Simulation summary

Formula & Case & Theory & Remark & Result \\
\hline
wurtzite Al$_{0.67}$Sc$_{0.33}$N with titanium substituted on 12.5% of cation sites and a compensating cation-vacancy concentration of 4.17% of cation sites & no applied stress, one quasirandom Al$_{24}$Sc$_{16}$Ti$_6$N$_{48}$ supercell, single-domain homogeneous reversal by way of the h-BN-type structure & r2SCAN+rVV10 & - & transition-state cell volume normalized per cation site 22.51 Å^3; axial ratio c/a of the saddle-point configuration 1.285; calculated VBM–CBM gap (at the transition state) 1.74 eV \\
interstitial S at the asymmetric 52.2° grain boundary (3 -4 0)/(2 -11 10) (Σ75) in fcc Cu & site ranked 9 of 62 from the most stable by a learned potential, 1.04 solute atoms per nm² & LAK + Landauer transport & the same calculation in r2SCAN missed its lab check on pure metals' clean boundaries; the solute changed the boundary's structure & ΔRA relative to the clean boundary 0.154 fΩ m²; RA 0.356 fΩ m²; average probability of electron reflection 29.3 %; G/A (Landauer) 0.8244 ×10¹⁵ S/m² \\
biaxially strained H-covered Si(001)-(2×1), ε = +3.0% & reaction H* + H* → H2(g) (recombinative desorption) with one atom from each of two neighbouring top atoms that aren't dimerised (SiH-H and SiH-H), surface supercell of 2.51 nm² & RPBE//r2SCAN+rVV10 & not checked against measurements & ΔE$_{rxn}$ (separated products) 0.00 eV; reaction energy, final state = products on the surface before desorption -0.01 eV; desorption energy E$_{des}$ (gaseous product) 0.00 eV \\
amorphous SiOCN with 11% H (modelled as Si40O40N18C10H14) & reaction Si-O + H2O → Si-OH + H-O of one molecule with one Si-O bond, at one 1.66 Å bond picked as typical, with the attacked Si bonded to 2 O, 1 N and 1 C, and the leaving O to 2 Si at an angle of 120° to the bond & r2SCAN on r2SCAN+rVV10 geometries & barely checked against measurements; the glass is a bond-switching model; probably about 0.2 eV too low, to judge by coupled cluster on molecules; the attacked bond doesn't fully break & saddle-point energy (isolated molecule + pristine glass taken as zero) 1.70 eV; ΔE‡ relative to the molecule's lowest minimum beside the bond 2.01 eV \\